tetragonal ZnGa₈Al₂ [P4/mmm] was studied in r²SCAN, where its formation energy equals 0.2 eV/atom.

Within r2SCAN+rVV10, Au2SnTe3 [Imm2] is found to have a formation energy of 0.0 eV/atom.

rhombohedral CsLi₂BiI₆ [R3̄] was studied in r2SCAN+rVV10, where its formation energy equals -1.1 eV/atom.

hexagonal Y₇Au₃ [P6₃mc] was studied in r²SCAN, where its formation energy equals -0.6 eV/atom.

Within r2SCAN+rVV10, Ag2BiGeSe4 [Pmn21] is found to have a formation energy of -0.2 eV/atom.

monoclinic C₁₀H₁₄N₂O₆ [C2] was studied in r2SCAN+rVV10, where its formation energy equals -0.4 eV/atom.

Within r²SCAN, rhombohedral BiTa₃(PO₄)₆ [R3] is found to have a formation energy of -2.6 eV/atom.

Within r²SCAN, tetragonal Pu₂MgGe₂ [P4/mbm] is found to have a formation energy of -0.6 eV/atom.